Crystal; System; Functional; Remark; Result
molybdite (molybdenum(VI) oxide); Se substitutional on O, Wyckoff position 4c, coordinated by 1 Mo at an average distance of 1.67 Å; HSE06; -; "distance from the Se atom to its nearest neighbour, O (charge +2) 1.79 Å; displacement of the Se atom from the lattice site (charge +2) 0.52 Å; distance from the Se atom to its nearest neighbour, Mo (charge 0) 2.16 Å; displacement of the Se atom from the lattice site (charge 0) 0.26 Å"
normal spinel magnesium aluminate; Se substitutional on O; r2SCAN; this charge state isn't settled; "distance from the Se atom to its nearest neighbour, O (charge +3) 1.85 Å; displacement of the Se atom from the lattice site (charge +3) 0.96 Å; distance from the Se atom to its nearest neighbour, Mg (charge +2) 2.45 Å; displacement of the Se atom from the lattice site (charge +2) 0.69 Å"